Within r2SCAN, orthorhombic Ca₅MgSn₃ in Imm2 is found to have a ΔEf of -0.66 eV/atom.

monoclinic RbMn₃TiO₈ in Cm was studied in r2SCAN, where its largest local moment equals 3.17 μ_B, its magnetic polarization J equals 0.23 T and its energy of the lowest non-ferromagnetic order relative to the ferromagnetic state equals -6 meV per magnetic atom.

Within r2SCANh, monoclinic ordered In₀.₅Ga₀.₅Te in C2/m is found to have a calculated minimum direct band gap of 1.24 eV and a ρ_calc of 5.29 g/cc.

Within r2SCAN, hexagonal LuNi₃Zn₂ in P6/mmm is found to have a calculated electronic band gap of 0.00 eV.